Calculated properties

| Compound | Symmetry | Case | Theory | Remark | Result |
|---|---|---|---|---|---|
| Cd2OSe | I-42d | Ag substituting for Cd, 1 in 16 | HSE | - | net spin magnetic moment per cell 1 μB; highest spin magnetic moment among all atomic sites 0.251 μB |
| ZrTiMoCu | F-43m | Ti-site Cr (Cr_Ti), on 1 of 8 sublattice sites | HSE | doubtful | net spin magnetic moment per cell 3.334 μB |